With r2SCAN, we obtain for Hf$_{6}$FeCo$_{5}$ in Immm, no. 71 a volume of 15.9 Å³/atom. Calculations on Ho(OH)S in P2$_{1}$/m, no. 11 with r2SCAN yield a volume of 15.2 Å³/atom. Calculations on Li$_{4}$FeIrO$_{6}$ in C2, no. 5 with r2SCAN+U yield a volume of 9.0 Å³/atom. With r2SCAN+rVV10, we obtain for RbAgCeBr$_{6}$ in P$\bar{3}$1c, no. 163 a volume of 37.2 Å³/atom. Calculations on HfPtCu$_{4}$ in F$\bar{4}$3m, no. 216 with r2SCAN yield a volume of 13.2 Å³/atom. Calculations on TaCoAs in Pnma, no. 62 with r2SCAN yield a volume of 13.8 Å³/atom. Calculations on Rb$_{2}$PaUO$_{6}$ in P4/mmm, no. 123 with r2SCAN yield a volume of 16.5 Å³/atom. With r2SCAN, we obtain for Zr$_{3}$Rh$_{4}$Zn in R$\bar{3}$m, no. 166 a volume of 16.7 Å³/atom. Calculations on Fe2CuGa in I4/mmm with r2SCAN yield a volume of 12.2 Å³/atom. With r2SCAN, we obtain for MoRh2Pt4 in C2/m a volume of 14.8 Å³/atom. Calculations on Sr3AuIn3Ge2 in P-62m with r2SCAN yield a volume of 26.1 Å³/atom. With r2SCAN+rVV10, we obtain for C$_{12}$H$_{28}$N$_{6}$NiS$_{2}$ in P$\bar{1}$, no. 2 a volume of 8.5 Å³/atom. Calculations on Na$_{3}$WO$_{3}$N in Pmn2$_{1}$, no. 31 with r2SCAN yield a volume of 15.8 Å³/atom. Calculations on NbCoAl$_{2}$ in P4/mmm, no. 123 with r2SCAN yield a volume of 14.0 Å³/atom. With r2SCAN, we obtain for LaPt$_{2}$AlSi in P4/nmm, no. 129 a volume of 18.9 Å³/atom. With r2SCAN+rVV10, we obtain for K$_{2}$NaHTe in P4/mmm, no. 123 a volume of 27.1 Å³/atom. With r2SCAN, we obtain for Sr$_{3}$Sc$_{2}$IrO$_{9}$ in P$\bar{3}$m1, no. 164 a volume of 13.1 Å³/atom. Calculations on lithium diarsenate (Li$_{4}$As$_{2}$O$_{7}$) in P$\bar{1}$, no. 2 with r2SCAN yield a volume of 11.6 Å³/atom. With r2SCAN+rVV10, we obtain for K2NaScBi2 in Ibam a volume of 35.7 Å³/atom. Calculations on NiPd$_{5}$Se in P4/mmm, no. 123 with r2SCAN yield a volume of 15.6 Å³/atom. Calculations on Ca2ZnBiSb in Cmc21 with r2SCAN+rVV10 yield a volume of 28.3 Å³/atom. With r2SCAN, we obtain for Ba$_{2}$Pd$_{7}$Al$_{12}$ in P$\bar{6}$, no. 174 a volume of 17.9 Å³/atom. Calculations on LaMg2SnSi in I4mm with r2SCAN yield a volume of 24.1 Å³/atom. With r2SCAN+rVV10, we obtain for NaHg2OsO4 in I-4m2 a volume of 22.4 Å³/atom.